We ran a mean-field microkinetic model on rev-vdW-DF2 (worse than guessing on published processes) on thermal atomic layer deposition of TiSi2 from TiF4 and then Si2H6 on the silicon-terminated C54-TiSi2(111) surface (doses: 10 Pa for 2 s then 100 Pa for 10 s, with 5 s purges) (remark: this model missed its lab check; some by-products' volatility is assumed; saturation is unsure, as dense layers rebuild the surface; self-limited growth; the amount may depend on the film's assumed reach) and found that its net Si loading per cycle at T = 400 °C is 8.7 atoms/nm² and its net Ti loading per cycle at T = 400 °C is 4.3 atoms/nm². We ran a mean-field microkinetic model on RPBE//rev-vdW-DF2 (worse than guessing on published processes) on the thermal ALD cycle WBr5 → purge → SiH3N(CH3)2 → purge for WSi2 on Si-terminated WSi2(112) of the tetragonal phase (doses: 10 Pa for 2 s then 100 Pa for 10 s, with 5 s purges) (remark: this model missed its lab check; growth from the precursor alone may be false; some by-products' volatility is assumed; saturation is unsure, as dense layers rebuild the surface; no growth of WSi2; that may be false, as this functional puts deposition too far uphill; not yet steady) and found that its net Si loading per cycle at T = 100 °C is -0.088 atoms/nm² and its net W loading per cycle at T = 100 °C is 0.00 atoms/nm². We ran a mean-field microkinetic model on optB88-vdW//rev-vdW-DF2 (worse than guessing on published processes) on TaSi2 growth on the Si-terminated TaSi2(10-12) surface by thermal ALD with sequential pulses of Ta(N(CH3)2)5, Si2Cl6 and finally H2 (doses: 10 Pa for 2 s then 100 Pa for 10 s then 100 Pa for 10 s, with 5 s purges) (remark: this model missed its lab check; the model has no sink for the precursor's carbon, so any that stays limits growth; saturation is unsure, as dense layers rebuild the surface; no growth of TaSi2, with solid TaC favoured; that may be false, as this functional puts deposition too far uphill; not yet steady) and found that its net Si loading per cycle at T = 400 °C is -0.049 atoms/nm² and its net Ta loading per cycle at T = 400 °C is -0.024 atoms/nm². We ran a mean-field microkinetic model on rev-vdW-DF2 (worse than guessing on published processes) on thermal ALD of TiSi on Si-terminated TiSi(210) (axes b < c < a) from TiI4, then SiH4, then H2 (doses: 10 Pa for 2 s then 100 Pa for 10 s then 100 Pa for 10 s, with 5 s purges) (remark: this model missed its lab check; some by-products' volatility is assumed; by-products leave only because the model's crowding weakens their binding; self-limited growth, off the film's composition) and found that its net Si loading per cycle at T = 400 °C is 0.48 atoms/nm² and its net Ti loading per cycle at T = 400 °C is 0.24 atoms/nm².